1. amorphous HfO$_{2}$ with 6.7 F/nm², reaction Hf(CH3)2* + 2 F* → Hf vacancy + HfF2(CH3)2(g) at a top Hf atom (originally bonded to 5 F and 1 O), 1.19 nm² surface cell: ωB97M-V//r²SCAN+rVV10 (remark: not checked against measurements; a state may be metastable; one patch of a glass that a learned potential made; the surface is metastable, as it has a lower form) desorption energy of the etch product 4.09 eV
2. amorphous TiO2, reaction Ti-O + NH3 → Ti-NH2 + H-O of one molecule with one Ti-O bond, at one 1.79 Å bond picked for a low product, with the attacked Ti bonded to 5 O, and the leaving O to 2 Ti at an angle of 138° to the bond: r²SCAN+rVV10 (remark: a learned potential made the glass; the attacked bond doesn't fully break) calculated gap of the cell at Γ (at the transition state) 2.80 eV, calculated gap of the cell at Γ (in the product) 3.02 eV
3. H/GaN(0001), reaction H(g) + H* → H2(g) (abstraction by a radical) at a surface Ga atom, H coverage of 3/4 monolayer, surface supercell of 1.05 nm²: ωB97M-V//r²SCAN+rVV10 (remark: not checked against measurements) reaction energy (from the separated reactants to the separated products) -0.97 eV, reaction energy (from the separated reactants to the adsorbed products, before desorption) -1.23 eV, desorption energy of the gaseous product 0.26 eV
4. AuAl2 [Fm-3m]: PBEsol + defect scattering theory (remark: not checked against measurements; this defect holds the excess only below a site fraction of about 3e-09 at 400 °C; spin-orbit coupling would change it) residual resistivity per at.% of excess Au (dilute limit, with interstitial Au as the compensating defect) 6.00 μΩ cm
5. amorphous indium-zinc oxide (1:1 In:Zn), O atom (bonded to 2 In and 2 Zn; 3.31 Å from the defect) at an O vacancy holding one H (charge +1; as H on metal; the missing O was bonded to 2 In and 1 Zn; nearest metals Zn at 1.9 Å, In at 1.9 Å, In at 2.1 Å, Zn at 3.4 Å and Zn at 3.5 Å): r²SCAN (remark: such values missed their lab check; a learned potential made the glass) quadrupole coupling C_Q of ¹⁷O -2.46 MHz, field-gradient asymmetry η 0.87
6. N–Ta pair (neutral atoms, isolated), lowest-energy state found, with respect to the isolated atoms: scalar-relativistic r²SCAN (remark: not checked against measurements; lacks spin-orbit coupling, which matters here) interaction energy (1.4 Å apart) -3.101 eV, interaction energy (1.5 Å apart) -5.416 eV
7. Si$_{2}$N$_{2}$O with an amorphous structure, reaction Si-O + NH3 → Si-NH2 + H-O of one molecule with one Si-O bond, at a typical Si–O–Si linkage of 163°, breaking bond 1.61 Å, target Si bonded to 1 O and 3 N, leaving O to 2 Si: transition-state theory on r²SCAN+rVV10 (remark: not checked against measurements; a learned potential made the glass; other bonds change too; the highest of 2 saddles; a higher saddle may lie on the way; no tunnelling or back reaction) log10 of the rate per bond in s⁻¹ (in equilibrium with the gas at 1 bar, 400 °C) -17.6, log10 of the rate per bond in s⁻¹ (in equilibrium with the gas at 1 bar, 900 °C) -7.9
8. reaction Al(N(CH3)2)3* → Al(N(CH3)2)2* + N(CH3)2* on Al-terminated Al3Ta(110): harmonic transition-state theory on RPBE//rev-vdW-DF2 log10 of the forward rate constant in s⁻¹ (200 °C) 4.5, log10 of the forward rate constant in s⁻¹ (300 °C) 6.0, log10 of the forward rate constant in s⁻¹ (400 °C) 7.0, log10 of the backward rate constant in s⁻¹ (300 °C, per site at unit coverages) 3.0, log10 of the reaction probability per collision from the gas (300 °C) -4.3
9. the gas-phase dissociative ionization e⁻ + Mo(allyl)3 → Mo(allyl)2⁺ + allyl + 2 e⁻: B2GP-PLYP-D3(BJ)//ωB97X-D3(BJ) (remark: not checked against measurements) thermochemical threshold energy at 0 K 9.16 eV
10. amorphous In-Ga-Zn oxide (In:Ga:Zn = 1:1:4), O atom (bonded to 1 Ga and 3 Zn; 3.77 Å from the defect) at interstitial H (charge -1; as H on metal; nearest metals Zn at 1.7 Å, Zn at 1.8 Å, Zn at 2.2 Å, Zn at 2.7 Å and Zn at 2.9 Å): r²SCAN (remark: not checked against measurements; a learned potential made the glass; usually not the lowest form at this charge; without the cell's charged background, about 0.2 eV higher per unit of positive charge; with the core hole its sign may differ) initial-state O 1s binding-energy shift (relative to its element's mean in the defect-free film) 0.15 eV, initial-state O 1s binding-energy shift (relative to the same atom without the defect) -0.14 eV
11. hexagonal La$_{2}$O$_{3}$ [P-3m1, no. 164], zirconium-on-lanthanum substitution, ground-state configuration in each charge state: HSE06 (remark: not checked against measurements) change in formation energy at a hydrostatic volume change of -1.5% (charge +1, Fermi level at the valence band top) -99 meV, change in formation energy at a hydrostatic volume change of +1.5% (charge +1, Fermi level at the valence band top) 85 meV, change in formation energy at -2% biaxial strain in the (001) plane (charge +1, Fermi level at the valence band top) -206 meV, change in formation energy at +2% biaxial strain in the (001) plane (charge +1, Fermi level at the valence band top) 212 meV, change in formation energy at -1% strain under uniaxial stress along [100] in the most favourable orientation (charge +1, Fermi level at the valence band top) -30 meV, change in formation energy at +1% strain under uniaxial stress along [100] in the most favourable orientation (charge +1, Fermi level at the valence band top) 7 meV
12. amorphous SiO$_{2}$ with 4.1 OH/nm², reaction O-H* + Hf(MeCp)2Me(OMe) → O-Hf(MeCp)2(OMe)* + CH4 (Hf(MeCp)2Me(OMe) = methoxo(methyl)bis(methylcyclopentadienyl)hafnium) at a full inhibitor layer of acetic acid (bound by AcOH + OH* → C2H3O2* + H2O; 3.4 per nm²), 1.45 nm² supercell: optB88-vdW//r²SCAN+rVV10 (remark: not checked against measurements; one patch of a glass that a learned potential made; the slab has a lower form) transition-state energy (relative to the separated reactants) 0.60 eV, activation barrier (from the adsorbed state) 1.73 eV, shift of the transition-state energy by the inhibitor (inhibited less uninhibited surface, each at its best site) 1.66 eV